Calculated properties

formula & symmetry & system & method & remark & result \\
\hline
diffusion of the Mo self-interstitial along the coincidence interface of tetragonal MoSi2(110) with β-Si3N4(0001) & - & lattices matched 3:1 by surface cells, in-plane rotation 29.9°, Si3N4 lattice strained to fit by 3.1% and 2.8% & RPBE & the same calculation in r2SCAN missed its lab check; an idealized interface; metastable, as the host can rebuild around the defect; a path might leave an antisite behind & migration barrier (along [-111]) 2.35 eV; migration barrier (in the plane, perpendicular to [-111]) 2.35 eV; migration barrier in the easiest direction minus the bulk's 1.09 eV; migration barrier in the easiest direction minus the bulk's, plus the segregation energy -5.60 eV \\
fcc iridium & - & diffusion of interstitial N, path: the lowest for long-range travel & GGA-PBEsol & - & migration barrier 2.12 eV \\
TiSi2 & Fddd & Co migration by the interstitial mechanism, axes a < b < c & RPBE on r2SCAN geometries & not checked against measurements & migration barrier (in all three dimensions) 1.89 eV; solution energy at the highest saddle (against bulk Co) 2.55 eV \\
diniobium nitride & P-31m, #162 & vacancy-mediated migration of Si, replacing niobium, with a niobium-site vacancy as its partner & PBEsol on r2SCAN geometries & not checked against measurements; activation energies built on it missed their lab check & migration barrier (in all three dimensions) 3.13 eV; top of the highest hop in which the guest moves (above the lowest guest-vacancy pair) 2.99 eV \\